DFT results

We ran DFT-PBEsol on ScAlSb2 in P4/mmm and found that its E$_{form}$ is -0.39 eV per atom.

We ran DFT-PBEsol on In$_{2}$Al$_{3}$As$_{4}$Sb in No. 160 (+1.6% uniaxial strain along [11-20]) and found that its V/N is 26.4 Å³/atom.